DFT results

zinc-blende phase of Al0.67Sc0.33N in which calcium substitutes for 2.08% of the cations and oxygen for 2.08% of the anions, σ = 0, single SQS configuration, Al31Sc16CaN47O; LDA (remark: not checked against measurements); lattice constant a 4.510 Å
clean Co(0001), tricarbonyl(trimethylenemethane)ruthenium adsorbed on a full inhibitor layer of acetic acid (bound by AcOH → C2H3O2* + ½ H2; 6.8 per nm²), cell footprint 1.47 nm²; r2SCAN+rVV10 (remark: not checked against measurements); molecular adsorption energy (negative if bound) -0.33 eV